formula & symmetry & theory & net moment [μB per atom] \\
\hline
AlAg$_{2}$BS$_{4}$ & #7 & r2SCAN & 0.00 \\